DFT results

## Sn2AsSe (R-3m)
DFT-PBEsol results
electronic DOS in a window of about ±0.2 eV centered on the Fermi energy: 0.557 states/eV per atom
average Fermi velocity: 6.846 10⁵ m/s
isotropically averaged Drude plasma energy: 6.425 eV
free-carrier plasma energy in the ab plane: 6.585 eV
ωp ∥ c: 6.091 eV
direction-averaged ρλ: 10.24 10⁻¹⁶ Ω m²

## AuF6PdRb2 (#225)
PBEsol+SOC results
remark: doubtful: a missing or small moment may come from starting with too little spin, or none
electronic DOS in a window of about ±0.2 eV centered on the Fermi energy: 0.292 states/eV per atom

## FeLa2NiO6 (#148)
WC results
electronic DOS in a window of about ±0.2 eV centered on the Fermi energy: 0.456 states/eV per atom
spin polarization P close to the Fermi level: -95.69 %
highest spin moment of any atom: 2.037 μ_B

## Al2CuPtRu2 (#5)
SOGGA11 results
electronic DOS in a window of about ±0.2 eV centered on the Fermi energy: 0.601 states/eV per atom

## HfSbZn (#129)
vdW-DF3-opt2 results
electronic DOS in a window of about ±0.2 eV centered on the Fermi energy: 0.384 states/eV per atom

## beta-tin, +3% uniaxial strain along [110]
DFT-HSE06 results
electronic DOS in a window of about ±0.2 eV centered on the Fermi energy: 0.432 states/eV per atom
average Fermi velocity: 14.07 10⁵ m/s

## BaTi2N3 (Immm)
DFT (LDA) results
electronic DOS in a window of about ±0.2 eV centered on the Fermi energy: 0.380 states/eV per atom

## Zn3Ge (Pm-3m), on the lattice of Cu3Ge
r²SCAN+D3(BJ)+SOC results
electronic DOS in a window of about ±0.2 eV centered on the Fermi energy: 0.226 states/eV per atom
average Fermi velocity: 15.59 10⁵ m/s

## Au2GaTi3 (#123)
optB88-vdW results
electronic DOS in a window of about ±0.2 eV centered on the Fermi energy: 1.095 states/eV per atom

## MoS2Se2Sn (#6)
DFT (LDA) results
electronic DOS in a window of about ±0.2 eV centered on the Fermi energy: 0.351 states/eV per atom

## Ni3N (nickel nitride) (#182), -1.2% biaxial strain in the (10-10) plane
DFT-PBEsol results
electronic DOS in a window of about ±0.2 eV centered on the Fermi energy: 0.579 states/eV per atom
E(ε) − E(0): 2.631 meV per atom
average in-plane stress (tensile positive): -3.834 GPa

## YPd2In (P63/mmc), at 9 GPa
LDA+SOC results
electronic DOS in a window of about ±0.2 eV centered on the Fermi energy: 0.562 states/eV per atom

## CdCuPd2 (#225), on the lattice of ZnPd2Cu
DFT (LDA) results
electronic DOS in a window of about ±0.2 eV centered on the Fermi energy: 0.199 states/eV per atom
average Fermi velocity: 9.115 10⁵ m/s

## ordered Ti0.5Hf0.5Ga3 (#123), on the lattice of ScHfGa6
SOGGA results
remark: doubtful
electronic DOS in a window of about ±0.2 eV centered on the Fermi energy: 0.548 states/eV per atom

## In2LaPd4 (#139)
r²SCAN+SOC results
electronic DOS in a window of about ±0.2 eV centered on the Fermi energy: 0.439 states/eV per atom

## CuRuTi (#107)
DFT-HSE06 results
electronic DOS in a window of about ±0.2 eV centered on the Fermi energy: 0.655 states/eV per atom
average Fermi velocity: 3.251 10⁵ m/s

## NbTi5 (#65)
DFT-PBEsol results
electronic DOS in a window of about ±0.2 eV centered on the Fermi energy: 1.926 states/eV per atom

## In4Sn (C2/m), +1.5% biaxial strain in the (001) plane
AM05 results
electronic DOS in a window of about ±0.2 eV centered on the Fermi energy: 0.451 states/eV per atom
average in-plane stress (tensile positive): 1.267 GPa

## AgLaPdSr (#38)
DFT-r2SCAN results
electronic DOS in a window of about ±0.2 eV centered on the Fermi energy: 0.776 states/eV per atom
average Fermi velocity: 4.291 10⁵ m/s
isotropically averaged Drude plasma energy: 3.866 eV
direction-averaged ρλ: 15.49 10⁻¹⁶ Ω m²

## InSi2Zr (#123), on the lattice of ZrInAl2
optB88-vdW results
electronic DOS in a window of about ±0.2 eV centered on the Fermi energy: 0.544 states/eV per atom

## GaSe2Y3 (#71), +2% biaxial strain in the (001) plane, other dimensions held
DFT-PBEsol results
electronic DOS in a window of about ±0.2 eV centered on the Fermi energy: 0.242 states/eV per atom
E(ε) − E(0): 9.879 meV per atom
average in-plane stress (tensile positive): 3.204 GPa

## AuGaNi2 (#65)
LDA+SOC results
electronic DOS in a window of about ±0.2 eV centered on the Fermi energy: 0.568 states/eV per atom

## AlCu2Ni (#139)
WC results
electronic DOS in a window of about ±0.2 eV centered on the Fermi energy: 0.419 states/eV per atom
average Fermi velocity: 7.121 10⁵ m/s

## InLa5 (#123)
vdW-DF2 results
electronic DOS in a window of about ±0.2 eV centered on the Fermi energy: 1.726 states/eV per atom